First-principles data

When O segregated at the Σ7 (21-30)[0001] symmetric tilt grain boundary in hcp Ru (1 solute atom per 0.61 nm²) is calculated with GGA-PBEsol (remark: only its sign in r2SCAN was checked against measurements; the host has moments that may be an artifact), the solute-induced change in the work of separation per solute atom in the Rice-Wang model, lowest-energy site on either fracture surface (negative = embrittling) is -2.19 eV.
When S at a Σ3(110) twist GB in bcc Mo (1 solute atom per 0.84 nm²) is calculated with GGA-PBEsol (remark: only its sign in r2SCAN was checked against measurements), the solute-induced change in the work of separation per solute atom in the Rice-Wang model, lowest-energy site on either fracture surface (negative = embrittling) is -3.51 eV.
We ran RPBE on S at the fcc Cu Σ13 (431)[-111] symmetric tilt boundary (1 solute atom per 0.98 nm²) (remark: only its sign in r2SCAN was checked against measurements) and found that its change in Griffith work of interfacial separation per solute atom (Rice-Wang, negative if embrittling), solute kept at the site where cleavage finds it is -1.26 eV.
When P substituting for Ru at the coincidence interface of RuAl(110) with Ti-terminated TiN(111) (1 solute per 1.64 nm², 13:21 surface unit cell match, twist angle 11.3°, TiN strain 1.7% and -1.2%) is calculated with r²SCAN (remark: this method missed its lab check; an idealized interface, with no sites tried inside the TiN; a lower, rearranged form isn't counted; the conductor would break within itself first), the Rice-Wang embrittlement energy per solute atom, signed negative for embrittlers and positive for cohesion enhancers, solute ending up on the RuAl fracture surface is -1.35 eV and the change in work of separation per unit area, solute on the RuAl fracture surface is -0.13 J m-2.
When Co impurity at the Σ9 (114)[1-10] symmetric tilt grain boundary in face-centered cubic Rh (1 solute atom per 1.23 nm²) is calculated with r²SCAN (remark: only its sign was checked against measurements; the host has moments that may be an artifact; the fracture surfaces are metastable), the change in Griffith work of interfacial separation per solute atom (Rice-Wang, negative if embrittling), solute kept at the site where cleavage finds it is -0.01 eV and the segregation-induced change in ideal work of fracture per unit area, solute staying at its as-cleaved site is 0.00 J m-2.
When O at the coincidence-site interface formed by Ru(0001) and WC-structure TaN(0001) with N termination (1 solute per 1.01 nm², 16:13 surface unit cell match, twist angle 13.9°, TaN strain 2.2% and 2.2%) is calculated with GGA-PBEsol (remark: the same calculation in r2SCAN missed its lab check; an idealized interface, with no sites tried inside the TaN; the fracture surfaces are metastable), the Rice-Wang embrittlement energy per solute atom, signed negative for embrittlers and positive for cohesion enhancers, solute ending up on the TaN fracture surface is -2.73 eV.
We ran RPBE on fcc Ir symmetric tilt Σ5 (210)/[001] GB with Ru solute (1 solute atom per 0.83 nm²) (remark: only its sign in r2SCAN was checked against measurements; the fracture surfaces are metastable) and found that its solute-induced change in the work of separation per solute atom in the Rice-Wang model, lowest-energy site on either fracture surface (negative = embrittling) is -0.03 eV.
When interstitial O at the coincidence interface of NiAl(110) with bcc Ta(110) (one solute atom per 0.70 nm², matched at 2:3 surface cells, rotated by 0°, Ta strained by 0.1% and 0.1%) is calculated with r²SCAN (remark: this method missed its lab check; an idealized interface, with no sites tried inside the Ta; the conductor would break within itself first), the Rice-Wang embrittlement energy per solute atom, signed negative for embrittlers and positive for cohesion enhancers, solute ending up on the NiAl fracture surface is 1.16 eV and the change in work of separation per unit area, solute on the NiAl fracture surface is 0.27 J m-2.
We ran r²SCAN on P substituting for Cu at the Σ5 (310)[001] symmetric tilt grain boundary in θ-CuAl2 (one solute atom per 0.91 nm²) (remark: not checked against measurements) and found that its solute-induced change in the work of separation per solute atom in the Rice-Wang model, lowest-energy site on either fracture surface (negative = embrittling) is -0.95 eV, its work of separation with solute minus that without, per area (solute at the most stable site of either fracture surface) is -0.17 J m-2 and its E_seg^FS (substitutional in bulk CuAl2 → lowest-energy site on either fracture surface, negative = bound) is -1.41 eV.